Simulation summary

crystal & space group & method & nearest neighbours (Ta–Ta) [Å] & nearest neighbours (Ga–Ga) [Å] & nearest neighbours (Ta–Ga) [Å] & nearest neighbours (Ta–Sn) [Å] \\
\hline
Ta5Ga2Sn & Fmmm, no. 69 & r²SCAN & 2.53 & 2.58 & 2.66 & 2.83 \\